Computed values

SrSnBi4 (C2/m) by r²SCAN+rVV10 -> centroid of the occupied Bi 6p PDOS (EF = 0) -2.60 eV
tetragonal Al4PdIr3 (P4/mmm) by r2SCAN meta-GGA -> Ir 5d PDOS at EF (states/eV/Ir atom) 0.34, Pd 4d PDOS at EF (states/eV/Pd atom) 0.29, Al 3p PDOS at EF (states/eV/Al atom) 0.15